Simulation summary

formula  space group  case  functional  result
Ti2WAgAl8 intermetallic  P4mm, #99  Ge_{Al} (next to 8 Al and 4 W), site fraction 1/16  r2SCAN  unit-cell parameter a 4.032 angstrom; c-axis lattice parameter 11.42 angstrom; average distance from the dopant site to its 12 nearest neighbors 2.772 angstrom; volumetric strain based on volume per atom -0.130 %
LuPtAl intermetallic  Pnma, #62  (001)-oriented surface, 11.5 Å thick layer  MACE-MPA-0 (machine-learned potential)  surface energy per unit area 1.39 J m-2